Simulation summary

The As_Ge defect (next to 3 In) in monoclinic Ba3In2Ge4 in C2/m (1 in 12) was studied in optB88-vdW (remark: doubtful: it includes the strain energy of another functional's geometry), where its substitutional energy equals -0.59 eV.
The Tl_In defect (site 2 of 2) in trigonal KInBr3 in P-3 (1 in 8) was studied in DFT (LDA) (remark: doubtful: it includes the strain energy of another functional's geometry), where its substitutional energy equals 0.78 eV.
The Al_Fe defect in tetragonal Hf4FePt in P4/mcc (1 in 4) was studied in DFT (r2SCAN), where its substitutional energy equals -0.14 eV.
The Al_Si defect in monoclinic Ba2SiS4 in P2_1/m (1 in 4) was studied in PET-OMat-S (machine-learned potential), where its substitutional energy equals 0.29 eV.
Within hybrid DFT (HSE06), the P_C defect (site 3 of 4) in trigonal Hf2TiC3 in P-3m1 (1 in 24) is found to have a substitutional energy of 0.77 eV.
La substituting for Y (next to 2 As and 4 Se) in Y4AsSe3 in I4/mmm (1 in 16) was studied in SevenNet-0 (machine-learned potential), where its substitutional energy equals -0.18 eV.
Within DFT (r2SCAN), Zn substituting for Al (site 1 of 2) in Ga3Al2BAs6 in P1 (1 in 4) is found to have a substitutional energy of 1.13 eV.
Eu substituting for Ba in BaSi2 in P6/mmm (1 in 12) was studied in hybrid DFT (HSE06) (remark: doubtful: it includes the strain energy of another functional's geometry), where its substitutional energy equals 0.13 eV.
The Cl_O defect (site 2 of 6) in orthorhombic NbTi3O8 in Pmm2 (1 in 16) was studied in hybrid DFT (HSE06) (remark: doubtful: it includes the strain energy of another functional's geometry), where its substitutional energy equals 2.94 eV.
Within DFT (LDA), C substituting for O in antiperovskite Ca3SnO in Pm-3m (1 in 8) (remark: doubtful: it includes the strain energy of another functional's geometry) is found to have a substitutional energy of 8.11 eV.
Within DFT (r2SCAN), the Mn_Ni defect in orthorhombic CuNiIrS4 in Imma (1 in 4) (remark: doubtful: the cell isn't fully relaxed) is found to have a substitutional energy of -1.27 eV.
Within hybrid DFT (HSE06), the Cd_Ti defect in rhombohedral Ti3InN in R-3m (1 in 21) is found to have a substitutional energy of 2.20 eV.
Within DFT (PBEsol), Pd substituting for Au in Mg2Y3Au2AgIn in Cm (1 in 6) is found to have a substitutional energy of 0.12 eV.
The Co_Zr defect in cubic BaZrO3 (1 in 8) was studied in hybrid DFT (HSE06) (remark: doubtful), where its substitutional energy equals 9.53 eV.
The Hg_Ga defect in hexagonal CaGa2As2 in P6_3/mmc (1 in 28) was studied in r2SCAN+D4 (remark: doubtful), where its substitutional energy equals 0.73 eV.
Within DFT (PBEsol), the Te_Sb defect in orthorhombic Cs2TlSb in Imm2 (1 in 9) is found to have a substitutional energy of -0.98 eV.